the homogeneous gas reaction in which CoCl₂ oxidatively adds CH₄ to afford CoH(CH₃)Cl₂ was studied in ωB97X-D3(BJ), where its activation entropy at 298 K and 1 bar relative to the separated reactants on the doublet surface equals -123.7 J/(mol K) and its vibrational zero-point component of Δ‡H on the doublet PES referenced to the separated reactants equals -5.3 kJ mol⁻¹.
Within ωB97X-D3(BJ), the exchange reaction RuCl₄(g) + GeH₄(g) → RuHCl₃(g) + GeH₃Cl(g) (remark: a ground state's spin is unsure; spin-contaminated) is found to have an activation entropy ΔS‡ at 298 K and 1 bar for the singlet pathway from isolated reactants of -140.8 J/(mol K) and a zero-point energy correction to the activation enthalpy from separated reactants (singlet pathway) of 7.4 kJ mol⁻¹.
the exchange reaction WH₃(O)Cl(g) + SiH₄(g) → WH₄(O)(g) + SiH₃Cl(g) was studied in ωB97X-D3(BJ), where its activation entropy ΔS‡ at 298 K and 1 bar for the singlet pathway from isolated reactants equals -149.6 J/(mol K) and its zero-point energy correction to the activation enthalpy from separated reactants (singlet pathway) equals 9.0 kJ mol⁻¹.
the gas-phase addition W((CH3)3CN)2(N(CH3)2)2 + HCl → W((CH3)3CNH)((CH3)3CN)(N(CH3)2)2Cl was studied in ωB97X-D3(BJ), where its activation entropy ΔS‡ at 298 K and 1 bar for the singlet pathway from isolated reactants equals -157.3 J/(mol K) and its zero-point energy correction to the activation enthalpy from separated reactants (singlet pathway) equals 2.1 kJ mol⁻¹.
TaCl₄I + HI → TaCl₃I₂ + HCl (gas-phase protonolysis) was studied in ωB97X-D3(BJ), where its activation entropy ΔS‡ at 298 K and 1 bar for the singlet pathway from isolated reactants equals -153.5 J/(mol K) and its zero-point energy correction to the activation enthalpy from separated reactants (singlet pathway) equals -2.7 kJ mol⁻¹.
TaBr₃Cl₂ + HCl → TaBr₂Cl₃ + HBr (gas-phase protonolysis) was studied in ωB97X-D3(BJ), where its activation entropy ΔS‡ at 298 K and 1 bar for the singlet pathway from isolated reactants equals -142.8 J/(mol K) and its zero-point energy correction to the activation enthalpy from separated reactants (singlet pathway) equals -3.3 kJ mol⁻¹.
Within ωB97X-D3(BJ), the formation of RhH(Me-amd)(CH₃)(CO) from Rh(Me-amd)(CO) and CH₄ by gas-phase oxidative addition (Me-amd: N,N'-dimethylacetamidinate) is found to have an activation entropy ΔS‡ at 298 K and 1 bar for the singlet pathway from isolated reactants of -142.0 J/(mol K) and a zero-point energy correction to the activation enthalpy from separated reactants (singlet pathway) of -1.6 kJ mol⁻¹.
Within ωB97X-D3(BJ), the gas-phase oxidative addition CuCl + GeH4 → CuH(GeH3)Cl is found to have a standard entropy of activation at 298 K (p° = 1 bar) on the triplet surface with respect to infinitely separated reactants of -87.8 J/(mol K) and a zero-point component of ΔH‡ for the S = 1 pathway vs. separated reactants of -8.5 kJ mol⁻¹.
Within ωB97X-D3(BJ), the gas-phase abstraction W((CH3)3CN)2(N(CH3)2)2 + OH → W(CH3C(CH2)(CH3)N)((CH3)3CN)(N(CH3)2)2 + H2O is found to have an activation entropy at 298 K and 1 bar relative to the separated reactants on the doublet surface of -150.9 J/(mol K) and a vibrational zero-point component of Δ‡H on the doublet PES referenced to the separated reactants of -4.5 kJ mol⁻¹.
the exchange reaction MoF₅(g) + BCl₃(g) → MoClF₄(g) + BCl₂F(g) was studied in ωB97X-D3(BJ), where its activation entropy at 298 K and 1 bar relative to the separated reactants on the doublet surface equals -176.4 J/(mol K) and its vibrational zero-point component of Δ‡H on the doublet PES referenced to the separated reactants equals 2.6 kJ mol⁻¹.
Within ωB97X-D3(BJ), the exchange reaction GeH₄(g) + SiCl₄(g) → GeH₃Cl(g) + SiHCl₃(g) is found to have an activation entropy ΔS‡ at 298 K and 1 bar for the singlet pathway from isolated reactants of -127.9 J/(mol K) and a zero-point energy correction to the activation enthalpy from separated reactants (singlet pathway) of 6.2 kJ mol⁻¹.
the gas-phase protolysis SiH(CH3)2(OCH3) + CH3OH → SiH(CH3)(OCH3)2 + CH4 was studied in ωB97X-D3(BJ), where its activation entropy ΔS‡ at 298 K and 1 bar for the singlet pathway from isolated reactants equals -178.3 J/(mol K) and its zero-point energy correction to the activation enthalpy from separated reactants (singlet pathway) equals -3.1 kJ mol⁻¹.